Simulation summary

Formula & Symmetry & System & Method & Result \\
\hline
tetragonal Ti₂Ag intermetallic & I4/mmm & Pb(Ag) defect, 1 out of 9 & WC & mean density of states in a window of roughly ±0.4 eV centred on E_F 0.892 states/eV per atom \\
tetragonal cobalt aluminum boride (Co₈Al₃B) & P422 & - & PBEsol+DMFT & maximum PM-phase persistent d-shell moment 0.569 μB; maximum equal-time d-shell moment 1.493 μB; mass enhancement factor 2.008 \\